Simulation summary

ZrSbSe4 in C2/m by r2SCAN+rVV10 → states at the Fermi level per eV per atom of its element (Zr 4d) 0.45, states at the Fermi level per eV per atom of its element (Sb 5s) 0.37, states at the Fermi level per eV per atom of its element (Sb 5p) 0.037, states at the Fermi level per eV per atom of its element (Se 4p) 0.30
MgCaBa2 in P4mm by DFT (r2SCAN) → unscreened plasma energy of free electrons 2.28 eV, least unscreened plasma energy over polarisations 1.33 eV, lowest plasmon 7.71 eV, plasmonic quality −ε1/ε2 at 633 nm 0.84, sunlight absorbed by an opaque piece 41 %, daylight through a 10 nm film 49 %